Calculated properties

With HSE06, we obtain for In2SiO5 (Pnnm) a theoretical least direct gap of 4.03 eV, a theoretical band gap with spin-orbit coupling of 3.88 eV, a density of 4.90 g/cm³ and an energy above competing phases of 52 meV/atom.
With HSE06, we obtain for Mg2BN2Br (#15) a theoretical least direct gap of 5.10 eV, a density of 3.00 g/cm³ and an energy above competing phases of 31 meV/atom. When Mg2BN2Br (monoclinic) is measured, the density is 3.004 g/cm³ (powder, X-ray density).
Calculations on AgYTe2 (#113) with HSEsol yield a theoretical least direct gap of 1.50 eV, a density of 6.55 g/cm³ and an energy above competing phases of -8 meV/atom. As measured, AgYTe2 (P-421m) has a density of 6.45 g/cm³ (tetragonal, AgGdTe2 type, X-ray).
Calculations on InAsSe (#62) with HSE06 yield a theoretical least direct gap of 1.20 eV.